DFT results

Crystal	Symmetry	Method	Result
Zr6N5O	C2/m	DFT-PBEsol	speed of sound (shear waves, polycrystal) 4.362 km s⁻¹; θD from elastic constants 634.2 K
Hg3Zn3S2Se4	P3m1	DFT-r2SCAN	theoretical E_gap (HOMO-LUMO) 0.142 eV